amorphous Si₃N₄ with F and NH surface densities of 4.3 and 4.3 nm⁻², respectively, etch step (*N)2(*NH)SiF + HF(g) + H2O(g) → (*N)2SiF2···*NH2 + H2O(g) (HF adding across the Si-N back bond (to *NH), with H2O as the proton's relay), Si bound before reaction to one F (1.59 Å) and three N (1.69, 1.80 and 1.84 Å), 1.16 nm² in-plane cell | HSE06-D3(BJ)//r2SCAN+rVV10 (remark: one patch of a glass that a learned potential made; one site of one small amorphous model; the surface is metastable, as it has a lower form) | theoretical initial thin-slab band gap including surface states: 4.97 eV | energy of the highest occupied state of the initial slab, referenced to vacuum: -6.93 eV | energy of the lowest unoccupied state of the initial slab, referenced to vacuum: -1.96 eV
Ge(110):F (1 F per top Ge), etch step (*Ge)GeF3 + *Ge-F → *Ge + *Ge + GeF4(g) (GeF4 leaving, with a neighbour's F; once the site has reacted with 2 F2), 1.36 nm² surface cell | HSE06-D3(BJ)//r2SCAN+rVV10 (remark: its k-points omit Γ, so the gap may be too wide; may include the relief of strain in an etched pit; other bonds change too) | theoretical E_g (thin slab with surface states, after the step, any gaseous product desorbed): 1.79 eV | highest occupied eigenvalue of the reacted slab, referenced to the vacuum level, with no gas-phase products present: -7.50 eV | lowest unoccupied energy level of the slab relative to vacuum after the reaction step and removal of any gaseous product: -5.71 eV
AlN(101̄0) passivated with a single OH on every outermost Al and a single H on every outermost N, etch step *Al + *OH + HF(g) + HF(g) → *Al-F + HF(g) + H2O(g) (HF turning OH into H2O, with a second HF as the proton's relay), 0.93 nm² surface cell | HSE06-D3(BJ)//r2SCAN+rVV10 (remark: the surface is metastable, as it has a lower form) | theoretical initial thin-slab band gap including surface states: 5.85 eV | energy of the highest occupied state of the initial slab, referenced to vacuum: -7.55 eV | energy of the lowest unoccupied state of the initial slab, referenced to vacuum: -1.69 eV | theoretical band gap of the thin slab at the transition state, including surface states: 5.88 eV | theoretical E_g (thin slab with surface states, after the step, any gaseous product desorbed): 5.87 eV | highest occupied eigenvalue of the reacted slab, referenced to the vacuum level, with no gas-phase products present: -7.78 eV
a-Si₂N₂O slab carrying 1.7 NH₂, 3.4 OH and 3.4 NH per nm² of surface, etch step (*N)(*O)2Si(NH2) + H2O(g) → (*N)(*O)2Si(OH) + NH3(g) (H2O replacing NH2), Si center, neighbors before reaction O (1.63 Å), O (1.64 Å), N (1.71 Å) and N (1.72 Å), scission of the 1.71 Å bond, 1.18 nm² cell | r2SCAN+rVV10 (remark: its edge-sharing tetrahedra may be unusually reactive; one patch of a glass that a learned potential made; one site of one small amorphous model; the surface is metastable, as it has a lower form) | theoretical E_g (thin slab with surface states, after the step, any gaseous product desorbed): 4.48 eV
MgO(111) with a hydroxylated surface of 13.1 bridging OH/nm², etch step *Mg + *OH + HF(g) → *Mg-F + H2O(g) (HF turning OH into H2O), 0.91 nm² surface cell | r2SCAN+rVV10 | theoretical initial thin-slab band gap including surface states: 3.23 eV | theoretical E_g (thin slab with surface states, after the step, any gaseous product desorbed): 3.29 eV
(101) face of α-cristobalite SiO₂ carrying 4.9 NH₂ per nm², etch step (*O)3Si(OH) + H2O(g) + H2O(g) → (*O)2Si(OH)2 + *OH + H2O(g) (H2O breaking the Si-O back bond, with a second H2O as the proton's relay), 1.63 nm² surface cell | HSE06-D3(BJ)//r2SCAN+rVV10 (remark: the surface is metastable, as it has a lower form) | theoretical initial thin-slab band gap including surface states: 6.18 eV | energy of the highest occupied state of the initial slab, referenced to vacuum: -6.90 eV | energy of the lowest unoccupied state of the initial slab, referenced to vacuum: -0.72 eV | theoretical band gap of the thin slab at the transition state, including surface states: 5.96 eV | theoretical E_g (thin slab with surface states, after the step, any gaseous product desorbed): 6.02 eV | highest occupied eigenvalue of the reacted slab, referenced to the vacuum level, with no gas-phase products present: -6.68 eV
bare Si0.5Ge0.5(100), with buckled dimers (p(2×2)), etch step (*Ge)(*GeBr)(*Si)SiBr → (*Ge)(*Si)SiBr2 + *Ge (Br moving from its neighbour; once the site has reacted with 1 Br2), 1.22 nm² cell | HSE06-D3(BJ)//r2SCAN+rVV10 (remark: its k-points omit Γ, so the gap may be too wide; one random arrangement of the alloy) | theoretical initial thin-slab band gap including surface states: 1.04 eV | energy of the highest occupied state of the initial slab, referenced to vacuum: -5.82 eV | energy of the lowest unoccupied state of the initial slab, referenced to vacuum: -4.77 eV
hydroxylated m-HfO₂(1̄11) (2.3 terminal OH nm⁻², 2.3 bridging OH nm⁻²), reaction O-HfCl3* + O → O-HfOCl2* + Cl (ligand's substitution by a radical; following O-H* + HfCl4 → O-HfCl3* + HCl; the grafted Hf is bonded to two O and one OH of the surface), 1.31 nm² supercell | HSE06-D3(BJ)//r2SCAN+rVV10 | theoretical band gap of the thin slab before the reaction step (surface states included): 5.54 eV | energy of the slab's highest occupied state with respect to vacuum prior to reaction: -8.43 eV | E_LUMO of the slab vs. vacuum (before the step): -2.89 eV | theoretical post-reaction bandgap of the thin slab with surface states included and any volatile product desorbed: 2.50 eV | E_HOMO (slab, vs. vacuum, after reaction, any gas product removed): -8.40 eV | slab LUMO energy relative to vacuum after the reaction step (any gaseous product removed): -5.90 eV
fluorinated wurtzite ZnO (0001) surface carrying 5.6 bridging F atoms per nm², etch step *ZnF + *O + HF(g) + H2O(g) → *ZnF-F + *O-H + H2O(g), where F is shared with Zn and Zn (HF splitting its H-F bond over ZnF and O, with H2O as the proton's relay), initial-state bond distances from one O at the site to Zn: 1.94, 2.01, 2.04 and 2.05 Å, surface cell of 1.08 nm² | HSE06-D3(BJ)//r2SCAN+rVV10 (remark: the polar slab has an unscreened field; the saddle covers only a later part of the step) | theoretical band gap of the thin slab at the transition state, including surface states: 2.96 eV